DFT results

Formula; Space group; Functional; Calculated band gap [eV]
TiPdGe; P-62m; PBEsol; 0.0